HSE06 predicts that YCu4Ga (Cmmm) has a calculated E_g of 0.00 eV. HSE06 gives FeSi4O4 (Cmmm) a calculated E_g of 0.00 eV.